First-principles data

| formula | system | functional | remark | infrared intensity per cell for polarization perpendicular to the surface [km/mol] |
|---|---|---|---|---|
| amorphous SiO₂ surface carrying 4.1 × 10¹⁴ OH/cm² | band of the rock of CH2 bonded to C and N (the lower in wavenumber of 2 such; 2 modes per cell) at the reacting site after the step O-H* + SiMe3(NC4H8) → O-SiMe2(NC4H8)* + CH4, lateral cell size 1.5 nm² | r2SCAN+rVV10 | not checked against measurements; one small patch, and a learned potential made the glass; the product may have lower forms | 0.4 |